Simulation summary

formula, case, theory, remark, result
Ru(EtCp)2 adsorbed on Ru(0001) precovered with 3.8 NH per nm², A = 1.59 nm², rev-vdW-DF2, -, shortest C–Ru bond length between adsorbate and surface 2.35 Å; shortest H–Ru bond length between adsorbate and surface 1.93 Å; longest intra-adsorbate C-C bond length 1.53 Å; maximum Ru-C bond length within the adsorbate 2.24 Å; C-H bond length of the adsorbed species 1.16 Å
MoO2Cl2 adsorbed on the clean Ni(111) surface, "coverage 1.20 per nm², reacted: split into MoO2Cl (on Ni) and Cl (on Ni), 1 Mo-Cl bond opened", r²SCAN+rVV10, this method missed its lab check; other products may be lower, "ΔE_ads, reactive, from the gas phase (exothermic < 0) -3.05 eV"